crystal, space group, system, method, remark, result, measured
monoclinic Zn2WO4 (zinc tungsten oxide), C2/c, "H interstitial defect, in the growth that favours it most", r2SCAN with HSE06 band edges, -, formation energy (EF = Eg/2) 0.86 eV, -
GeF2, Pnma, -, r2SCAN+rVV10, -, E above hull 28 meV per atom; E_coh per atom 4.14 eV per atom; D_calc 3.97 g/cm3, "GeF2 (P212121): cohesive energy = 4.19 eV per atom (heats of formation); GeF2 (orthorhombic, P212121): density = 3.64 g/cm³ (298 K)"
orthorhombic Ba2VN3 (barium vanadium nitride), Cmce, "(010) surface, outermost layer Ba, subsurface N", r²SCAN, -, E_surf 0.50 J m⁻², -
monoclinic Ga2Si2O7, P2_1/c, P on the Si site, r2SCAN with HSE06 band edges, -, number of unpaired electrons (q = +1) 0.00; number of unpaired electrons (q = 0) 1; number of unpaired electrons (q = -1) 0.00, -
triclinic MoSb2O6, P-1, "(100) surface, outermost layer Sb, subsurface O and O", r²SCAN, -, E_surf 0.37 J m⁻², -
monoclinic Ti2VSe6 (titanium vanadium selenide), C2/m, -, r2SCAN+rVV10, -, computed band gap of the monolayer 0.00 eV, -
Sn2TaNbS4, P-6m2, "(10-11) surface, ending in Nb over Sn and S and, on the other side, ending in Ta over S", r²SCAN, -, surface energy averaged over both terminations 0.98 J m⁻²; average isotropic surface stress (positive = tensile) 0.5 N/m, -
Mg2ZnTe3, Cc, "Ho on Zn's site, in the growth that favours it most", r2SCAN+rVV10 with HSE06 band edges, -, formation energy at the VBM for charge state +1 -0.17 eV; formation energy at the VBM for charge state -1 4.47 eV; formation energy at the VBM for charge state -2 7.70 eV; formation energy at the VBM for charge state -3 11.09 eV, -
monoclinic Hg2CdTe3 (mercury cadmium telluride), Cc, "(010) surface, outermost layer HgCdTe2, subsurface HgCdTe2 and, on the other side, outermost layer Hg2Te2, subsurface HgCdTe2", r2SCAN+rVV10, -, surface energy averaged over both terminations 0.29 J m⁻²; average isotropic surface stress (positive = tensile) 0.3 N/m, -
hexagonal MoTe2 (molybdenum telluride), P6_3mc, "(0001) surface, outermost layer Te, subsurface Mo, Te and Te, from the bulk band edges", HSE06, -, IP 5.23 eV, "MoTe2 (P63/mmc): ionisation energy = 4.9 eV ((0001) face, photoemission)"
tetragonal Bi2Cu2O2TeS, P4mm, "(102) surface, outermost layer O, subsurface Cu and Te, from the bulk band edges", HSE06, -, IP 4.63 eV, -
orthorhombic Gd2WO6 (gadolinium tungsten oxide), P2_12_12_1, "(120) surface, outermost layer half a layer of O, subsurface half a layer of O and O", r²SCAN, -, "shift of the outer O atoms toward the vacuum, relative to the slab midplane -0.05 Å", -
In4GeS4, Pa-3, "neutral Ge vacancy, Ge-rich", r²SCAN, -, formation enthalpy 3.00 eV, -
Mg0.25Cu0.75WO4, P2/c, random solid solution, r²SCAN, "The cell didn't keep the structure that is given, since it was strained by 6%, so its values are those of a distorted form", average Mg–O bond length 2.11 Å; average Cu–O bond length 2.10 Å, -
zinc-blende GaAs, -, "Br hopping between interstitial positions, singly positive", HSE06, not checked against measurements, Em (3D) 1.16 eV, -
cubic Hf3SiO8, P-43m, "(110) surface, outermost layer 2 O, subsurface 2 Hf, from the bulk band edges", HSE06, -, IP 7.86 eV, -